At the DFT (PBEsol) level, Al4In2N5P [P3m1] (lattice parameters set to Ga2Al4N5P values) (remark: without LO-TO splitting) shows a highest Γ-point phonon frequency of 871 cm^-1. At the r2SCAN meta-GGA level, Br3CsGa [C2/m] (remark: without LO-TO splitting) shows a highest Γ-point phonon frequency of 311 cm^-1. At the rVV10 level, GeSb2Sc2Te7 [P-3m1] shows a bulk modulus K of 33 GPa. According to r2SCAN meta-GGA, Ca4ClIN2 [P-6m2] ([11-20] axis strained uniaxially by -2%) has a lowest zone-centre optic mode frequency (negative when imaginary) of 63.54 cm^-1. According to r2SCAN meta-GGA, Ca3Zn [Pm-3m] has an atomic volume of 32.4 Å³ per atom. At the HSE06 hybrid DFT level, AsGaIn3P3 [R3m] shows a computed Eg^dir of 0.838 eV. According to DFT (PBEsol), zinc-blende BeS [F-43m] has an ω_max(Γ) of the simulation cell of 662.1 cm^-1. When Mg0.5Zn0.5O (alloy) is measured, the band gap is 4.5 eV (film, metastable solid solution). According to r2SCAN0, ordered Mg0.5Zn0.5O [R3m] (biaxial ε∥ = +2.4%, (10-10) plane) has a computed energy band gap of 4.27 eV. At the DFT (PBEsol) level, CsIO6Sr2 [R-3] shows an εs of 9.5. According to SevenNet-l3i5+D3(BJ) (machine-learned potential), 2H-CuO2Y [P6_3/mmc] has an atomic volume of 15.4 Å³ per atom. According to HSEsol+SOC, AsGeLa2Pd2 [P-6m2] has an average DOS within approximately ±0.2 eV of the Fermi level of 0.453 states/eV per atom. At the r2SCAN meta-GGA level, Mg3V2O8 [Cmce] (-0.5% biaxial strain in the (001) plane) shows an atomic volume of 10.9 Å³ per atom.